[RPBE on r2SCAN geometries] Ti [P6_3/mmc, No. 194], Ru substituting for Ti at the unstable stacking fault for 1/3[-12-10] slip on (10-10) (remark: not checked against measurements; a lower structure may be missing): segregation energy (on the site nearest the fault plane, negative if bound) = -0.270 eV, segregation energy (on the lowest site near the fault, negative if bound) = -0.536 eV
[HSE06 on r2SCAN geometries (VASP)] AlSb [F-43m, No. 216], substitutional Sb on the Al site at the (111) intrinsic stacking fault, charge 0 (remark: not checked against measurements): segregation energy (on the site nearest the fault plane, negative if bound) = -0.174 eV
[PBEsol on rescaled r2SCAN geometries (VASP)] GaP [F-43m, No. 216], antimony on a gallium site at a coherent twin boundary (CTB) on (111), a rotation twin, charge 0 (remark: not checked against measurements): segregation energy (on the site nearest the fault plane, negative if bound) = -0.062 eV, segregation energy (on the lowest site near the fault, negative if bound) = -0.204 eV
[rev-vdW-DF2] Ir in place of one Si atom in the top plane of the Si-terminated IrSi(011) surface, axes b < a < c (remark: this method missed its lab check on pure metals; reference state: a whole plane shifted sideways, so it may depend on the slab's size): segregation energy (from the like site 4.5 Å deep, negative if this site is favored) = -0.45 eV
[RPBE on rescaled rev-vdW-DF2 geometries] Al-terminated NiAl(100) with one Al atom in the surface plane replaced by Ni (remark: the same calculation in rev-vdW-DF2 missed its lab check on pure metals): segregation energy (from the like site 5.7 Å deep, negative if this site is favored) = -0.92 eV
[PBEsol on rescaled r2SCAN geometries (VASP)] InAs [F-43m, No. 216], substitutional Fe on the In site at the (111) intrinsic stacking fault, charge 0 (remark: not checked against measurements): segregation energy (on the site nearest the fault plane, negative if bound) = -0.012 eV, segregation energy (on the lowest site near the fault, negative if bound) = -0.016 eV
[HSE06 on r2SCAN geometries (VASP)] Si [P63/mmc], interstitial Li at the I3 (T2) stacking fault on (0001), charge +1 (remark: not checked against measurements): segregation energy (on the lowest site in or beside the fault, negative if bound) = 0.014 eV
[PBEsol on r2SCAN geometries] Hf [P6_3/mmc, No. 194], Mn substituting for Hf at the I2 intrinsic stacking fault on (0001) (remark: not checked against measurements): segregation energy (on the site nearest the fault plane, negative if bound) = -0.052 eV, segregation energy (on the lowest site near the fault, negative if bound) = -0.108 eV
[PBEsol on r2SCAN geometries] Os [P6_3/mmc, No. 194], Se substituting for Os at the I2 intrinsic stacking fault on (0001) (remark: not checked against measurements; the reference site may not be converged): segregation energy (on the site nearest the fault plane, negative if bound) = -0.741 eV
[BEEF-vdW on rescaled rev-vdW-DF2 geometries] Rh occupying a single Si vacancy 0.6 Å below the δ-Ni2Si(100) surface with Ni termination, axes b < a < c (remark: the same calculation in rev-vdW-DF2 missed its lab check on pure metals): segregation energy (from the like site 3.5 Å deep, negative if this site is favored) = -0.23 eV
[r2SCAN (VASP)] Ag [Fm-3m, No. 225], interstitial B atom at a coherent twin interface on the (111) plane (remark: not checked against measurements): segregation energy (on the lowest site in the fault, negative if bound) = -0.061 eV
[r2SCAN (VASP)] Au [Fm-3m, No. 225], calcium on a gold site at a coherent twin boundary (CTB) on (111) (remark: not checked against measurements): segregation energy (on the site nearest the fault plane, negative if bound) = -0.022 eV, segregation energy (on the lowest site near the fault, negative if bound) = -0.024 eV
[RPBE on rescaled rev-vdW-DF2 geometries] one Ni_Si substitutional defect in the outermost atomic plane of the C49-TiSi2(021) surface with Si termination, axes a < c < b, Ni relaxes off the site (remark: the same calculation in rev-vdW-DF2 missed its lab check on pure metals; the real surface would probably be partly covered by its own adatoms; reference state: not fully relaxed): segregation energy (from the like site 5.4 Å deep, negative if this site is favored) = -0.05 eV
[r²SCAN] W [Im-3m, No. 229], tantalum on a tungsten site at a coherent twin boundary (CTB) on (112) (remark: not checked against measurements): segregation energy (on the site nearest the fault plane, negative if bound) = -0.005 eV
[r2SCAN+rVV10 on rescaled rev-vdW-DF2 geometries] Ir_Si defect 0.6 Å beneath the Co/Si-terminated (100) surface of CoSi (remark: the same calculation in rev-vdW-DF2 missed its lab check on pure metals; the slab may have a lower magnetic state): segregation energy (from the like site 4.4 Å deep, negative if this site is favored) = -0.73 eV
[rev-vdW-DF2] Ga_Sc in ScSi(010) (Sc termination, depth 2.6 Å), axes c < a < b (remark: this method missed its lab check on pure metals; run without spin, though it may be magnetic; reference state: run without spin, though it may be magnetic): segregation energy (from the like site 4.8 Å deep, negative if this site is favored) = -0.06 eV